AgGa4InS4Se4 (P-42m, No. 111) by DFT-HSE06 → lowest optical phonon at the zone centre (negative if imaginary) 41.00 cm⁻¹
Sr2CdBi2 (Cmc21) by DFT-PBEsol → lowest optical phonon at the zone centre (negative if imaginary) 38.81 cm⁻¹
ordered Hg0.6Zn0.4Se (R3m, No. 160) by PET-MAD-S 1.6 (machine-learned potential) → lowest optical phonon at the zone centre (negative if imaginary) 18.73 cm⁻¹, mean lattice thermal conductivity at 300 K 0.671 W/(m K), lattice thermal conductivity across the c axis at 300 K 0.827 W/(m K), lattice thermal conductivity along the c axis at 300 K 0.360 W/(m K), mean lattice thermal conductivity at 300 K with a single isotope of each element 0.679 W/(m K)
Al4NiPb (P4/mmm, No. 123) by DFT (LDA) → lowest optical phonon at the zone centre (negative if imaginary) 82.31 cm⁻¹
beta-O2Pt by DFT-r2SCAN → lowest optical phonon at the zone centre (negative if imaginary) 175.9 cm⁻¹
CsTaO3 (Pm-3m) by DFT-r2SCAN (remark: doubtful) → lowest optical phonon at the zone centre (negative if imaginary) -276.9 cm⁻¹
InRh2Zn (Fm-3m, No. 225) by DFT-PBEsol → lowest optical phonon at the zone centre (negative if imaginary) 169.5 cm⁻¹
hexagonal diamond Si (P63/mmc, No. 194), applied [1-100]–[0001] shear of +3% by DFT (LDA) → lowest optical phonon at the zone centre (negative if imaginary) 93.78 cm⁻¹